DFT results

PET-OMat-S (machine-learned potential) predicts that Lu2PdCu (Pmc21) has a modulus of rigidity (Hill average) of 30.87 GPa, an isotropic Young's modulus in the Voigt–Reuss–Hill (VRH) scheme of 82.64 GPa, a highest Γ-point phonon frequency of the simulation cell of 156.8 cm⁻¹, a ν (Hill average) of 0.338, a polycrystalline P-wave velocity of 3.472 km/s and a transverse elastic wave velocity in the polycrystal of 1.716 km/s.
MACE-MPA-0+D3(BJ) (machine-learned potential) predicts that tetragonal Rb₂TlFeO₄ (No. 82) (remark: not the ground state) has a modulus of rigidity (Hill average) of 12.30 GPa, an isotropic Young's modulus in the Voigt–Reuss–Hill (VRH) scheme of 33.63 GPa, a second-order elastic constant C11 of 91.60 GPa, a second-order elastic constant C12 of 33.14 GPa, a second-order elastic constant C13 of 35.61 GPa and a second-order elastic constant C33 of 36.51 GPa.